Computed values

hybrid DFT (HSE06) run on wurtzite BeO (space group P63mc), La on Be's site, with the pure elements as reservoirs (remark: a hybrid suits this metal reservoir poorly; not checked against measurements) finished: defect formation enthalpy with the Fermi energy at midgap = 5.85 eV, favored charge state for the Fermi level at the gap center = 1 e, formation energy (charge +1, Fermi level at VBM) = 1.07 eV
r2SCAN with HSE06 band edges run on rutile (titania), interstitial Si atom (Si_{i}), Δμ_i = 0 for all elements, relative to the elemental phases (remark: a lower state may be missing; not checked against measurements) finished: defect formation enthalpy with the Fermi energy at midgap = -5.76 eV, favored charge state for the Fermi level at the gap center = 4 e
hybrid DFT (HSE06) run on ordered Sc0.125Al0.875N (space group Cm), Cr dopant on an Al site (Cr_{Al}), chemically ordered alloy, 2a site, 4 N neighbors, mean bond length 1.91 Å, elemental reservoirs (remark: a hybrid suits this metal reservoir poorly; not checked against measurements) finished: defect formation enthalpy with the Fermi energy at midgap = 2.77 eV, favored charge state for the Fermi level at the gap center = 0.00 e, formation energy (charge +2, Fermi level at VBM) = -0.17 eV, formation energy (charge +1, Fermi level at VBM) = 0.36 eV, formation energy (charge 0, Fermi level at VBM) = 2.77 eV, formation energy (charge -1, Fermi level at VBM) = 6.17 eV
hybrid DFT (HSE06) run on indium(III) arsenide, Al dopant on an In site (Al_{In}), Δμ_i = 0 for all elements, relative to the elemental phases (remark: not checked against measurements) finished: defect formation enthalpy with the Fermi energy at midgap = -0.48 eV, favored charge state for the Fermi level at the gap center = 0.00 e, formation energy (charge 0, Fermi level at VBM) = -0.48 eV